First-principles data

Q: What does r2SCAN+rVV10 give for the 1T-TaS₂–ZrS₃ monolayer interface?
A: The sheet-induced vacuum level shift is -0.095 eV.